Calculations on an unsupported 6-cation-layer HfO2 (100) slab cleaved from the antipolar Pbca phase (indexing cell 10.0 Å × 5.2 Å × 5.0 Å, NH3 uptake of 1 per 26 Å² per side) with LDA on r2SCAN+rVV10 geometries (remark: not checked against measurements; the bare film is only metastable) yield an energy change from the bare film (per NH3 taken up, negative if favorable) of -1.965 eV. With r2SCAN+rVV10, we obtain for an unsupported (101) nanosheet comprising 8 cationic layers of orthorhombic Pca21-ZrO2 (polar axis [001], substitutions of 2 Cl for one O, 1 per side per 37 Å², surfaces named by the polarization before relaxation) (remark: not checked against measurements; the film left that phase as it relaxed, and what it became depends on the search; the bare film is only metastable) an energy change from the bare film (per O replaced by 2 Cl, taking up HCl and giving off H2O, negative if favorable) of -3.376 eV. Calculations on an unsupported (100) nanosheet comprising 6 cationic layers of orthorhombic Pca21-Hf0.5Zr0.5O2 (polarization along c, alternating Hf and Zr planes, 1 O per 26 Å² cell on each surface replaced by 2 Cl each) with r2SCAN on r2SCAN+rVV10 geometries (remark: not checked against measurements; the bare film is only metastable) yield an energy change from the bare film (per O replaced by 2 Cl, taking up HCl and giving off H2O, negative if favorable) of -0.837 eV.